At the r²SCAN level, Rh9Si2Sn3Y3 in #189 shows a number of 5p electrons per tin atom in filled states of 2.7, an occupied Sn 5p band centre relative to EF of -3.84 eV, a number of 3p electrons per silicon atom in filled states of 2.7 and an occupied Si 3p band centre relative to EF of -4.53 eV.

At the r2SCAN+rVV10 level, Cs2RbSr2Br7 in I4/mmm shows a number of 5p electrons per cesium atom in filled states of 6.0, a Cs 5p-band center vs. VBM (occupied states) of -6.67 eV, a number of 4p electrons per rubidium atom in filled states of 6.0, a Rb 4p-band center vs. VBM (occupied states) of -9.66 eV, a number of 4p electrons per bromine atom in filled states of 5.8 and a Br 4p-band center vs. VBM (occupied states) of -0.87 eV.

According to r²SCAN, In3Rh4Ta in #123 has a number of 5d electrons per tantalum atom in filled states of 3.7, an occupied Ta 5d band centre relative to EF of -3.23 eV, a number of 4d electrons per rhodium atom in filled states of 8.4, an occupied Rh 4d band centre relative to EF of -2.74 eV, a number of 5s electrons per indium atom in filled states of 1.0 and an occupied In 5s band centre relative to EF of -6.95 eV.

At the r2SCAN+U level, Ce2K3O6Y in #12 shows a number of 3p electrons per potassium atom in filled states of 5.9, a K 3p-band center vs. VBM (occupied states) of -15.24 eV, a number of 5d electrons per cerium atom in filled states of 1.2, a Ce 5d-band center vs. VBM (occupied states) of -4.47 eV, a number of 4f electrons per cerium atom in filled states of 1.2 and a Ce 4f-band center vs. VBM (occupied states) of -0.44 eV.